DFT results

## Rh<sub>3</sub>Ir [Pm-3m, cubic], under uniaxial strain of +3% in the [001] direction, other dimensions fixed
GAM results
density of states N(E) averaged over approximately E<sub>F</sub> ± 0.2 eV: 1.568 states/eV per atom
mean Fermi speed: 4.196 10⁵ m/s
strain-induced change in total energy: 13.28 meV atom⁻¹
uniaxial normal stress (compression negative): 10.83 GPa